{"compound": "Si(100)-(2×1) surface with every surface dimer terminated by one Cl per atom", "system": "etch step (*Ge)(*Si)(*SiCl)SiCl + Cl2(g) → (*Ge)(*Si)SiCl2 + *SiCl2 (Cl2 breaking the Si-Si dimer bond; Ge in place of one of the site's Si neighbours), 1.18 nm² slab cell", "method": "RPBE//r2SCAN+rVV10", "remark": "not checked against measurements", "binding energy of the reactant on the surface before reaction (negative if bound) [eV]": 0.13, "reaction energy referenced to the separated reactants [eV]": -0.01}
{"compound": "trimethylsilyl-passivated SiO₂ (101) surface (α-cristobalite model) with 2.4 ≡Si-O-SiMe3 and 2.4 OH per nm²", "system": "etch step (*O)Si(CH3)3 + HCl(g) → (*O)SiCl(CH3)2 + CH4(g) (HCl replacing CH3), 1.63 nm² slab cell", "method": "ωB97M-V//r2SCAN+rVV10", "remark": "not checked against measurements", "binding energy of the reactant on the surface before reaction (negative if bound) [eV]": -0.45, "energy change of reaction, separated reactants to products after desorption [eV]": -1.25, "reaction energy from the separated reactants to the adsorbed products, before desorption [eV]": -1.43, "E_des(product) [eV]": 0.19}